First-principles data

formula  space group  case  functional  remark  dopant solution enthalpy ΔH_sol at the solid solubility limit [eV]
Zr15MnSi16  C2  dilute Mn solute  r2SCAN meta-GGA  with the Mn on Si  0.92